Computed values

| crystal | space group | method | L* value | color coordinate a* | CIELAB yellow-blue coordinate b* | CIELAB chroma C* |
|---|---|---|---|---|---|---|
| LaPdAgGe2 | #119 | DFT (r2SCAN) | 73 | -1 | 2 | 3 |
| TiFe4Si2 | #136 | DFT (r2SCAN) | 81 | 0.00 | 3 | 3 |
| La8As4PS3 | #166 | r2SCAN+rVV10 | 60 | -3 | -1 | 3 |
| ScCuSn2 | #63 | DFT (r2SCAN) | 81 | 1 | 1 | 1 |
| SrMgCuSi2 | #119 | DFT (r2SCAN) | 71 | 1 | -2 | 3 |
| Zr6NiS2 | #189 | DFT (r2SCAN) | 80 | 0.00 | 4 | 4 |
| Ni7Ge2Si | #139 | DFT (r2SCAN) | 82 | 0.00 | 10 | 10 |
| Hf5NiSb3 | #193 | DFT (r2SCAN) | 77 | -1 | 5 | 5 |